* Ba4OBr3Cl3 (space group P6_3mc): r2SCAN+rVV10 computed minimum vertical gap between the valence and conduction bands 5.23 eV
* SrMg2N2 (space group P-3m1): hybrid DFT (HSE06) computed minimum vertical gap between the valence and conduction bands 2.95 eV, density 3.83 g cm⁻³, formation energy with respect to competing phases -22 meV/atom